Simulation summary

DFT (r2SCAN) run on La2Rh3RuSi4 [P-4m2] finished: ρλ figure of merit along the worst transport axis = 22.9 ×10⁻¹⁶ Ω m²